Formula & Case & Method & Smallest bonded Ir–Ir distance [Å] & Largest bonded Ir–Ir distance [Å] & Shortest Ir–C bond length to the adsorbate [Å] & Longest Ir–C bond length to the adsorbate [Å] \\
\hline
clean Ir(111) surface & surface Ir atom (bonded to 9 Ir, and to 2 C of the adsorbate; level with the adsorbate-free surface's top heavy atom; one of 2 alike) beside intact adsorbed benzotriazole, surface coverage 0.98 nm⁻² & r²SCAN+rVV10 & 2.62 & 2.79 & 2.27 & 2.29 \\